| Compound | Case | Theory | Remark | Result |
|---|---|---|---|---|
| amorphous In-Ga-Zn-O (In:Ga:Zn = 5:1:6) | O atom (of a hydroxyl; neighbours Zn at 2.02 Å (which has 4 O), In at 2.12 Å (5 O), In at 2.37 Å (6 O); H at 0.972 Å; 0.97 Å from the defect) at two interstitial H from a split H2 (charge 0; as one H on metal and a hydroxyl; the metals nearest to either H are Zn at 1.7 Å, Zn at 1.8 Å, In at 2.7 Å, Zn at 2.7 Å and Zn at 2.7 Å) | HSE06 on r²SCAN geometries | such values missed their lab check; a learned potential made the glass | electric quadrupole coupling constant C_Q of the O-17 nucleus -6.14 MHz; asymmetry ηQ of the quadrupole coupling tensor 0.26 |
| amorphous indium gallium oxide with an atomic In:Ga ratio of 1:1 | O atom (bonded to 1 In and 2 Ga; 3.92 Å from the defect) at an O vacancy (charge +2; the missing O was bonded to 1 In and 2 Ga; nearest metals Ga at 1.7 Å, Ga at 1.8 Å, In at 2.1 Å, Ga at 2.9 Å and Ga at 3.2 Å) | HSE06 on r²SCAN geometries | such values missed their lab check; a learned potential made the glass; includes a lasting rearrangement of the glass | electric quadrupole coupling constant C_Q of the O-17 nucleus 5.78 MHz |
| amorphous indium gallium oxide with an atomic In:Ga ratio of 2:1 | O atom (bonded to 4 In; 3.04 Å from the defect) at an O vacancy with one H 4.1 Å away (charge -1; as H on metal; the missing O was bonded to 1 In and 2 Ga; the metals nearest to the vacant site are In at 1.6 Å, In at 1.6 Å, In at 2.9 Å, In at 3.2 Å and Ga at 3.5 Å) | HSE06 on r²SCAN geometries | such values missed their lab check; a learned potential made the glass; metals trap two of the electrons, and in HSE06 such forms are almost never as stable as charge +1 | electric quadrupole coupling constant C_Q of the O-17 nucleus 3.16 MHz |
| amorphous indium zinc oxide with an atomic In:Zn ratio of 5:1 | O atom (bonded to 4 In; to 3 In without the defect; 2.71 Å from the defect) at an O vacancy holding two H (charge 0; as two H on metals; the missing O was bonded to 3 In; nearest metals In at 2.0 Å, In at 2.1 Å, In at 2.2 Å, In at 3.3 Å and Zn at 3.3 Å) | LAK on r²SCAN geometries | such values missed their lab check; a learned potential made the glass | electric quadrupole coupling constant C_Q of the O-17 nucleus -1.42 MHz |